formula & system & theory & remark & h_I above the clean-surface top atomic plane [angstrom] & I displacement from the ideal lattice site [angstrom] & minimum I–Ru interatomic distance [angstrom] & q_Bader(I) [e] & maximum host-atom displacement Δr_max [angstrom] \\
\hline
I substituting for one Ru atom in the first layer of the Ru(101̄1) surface & I relaxes off the site & rev-vdW-DF2 & metastable, as the impurity lies lower away from the site & 1.46 & 1.59 & 2.73 & -0.17 & 0.05 \\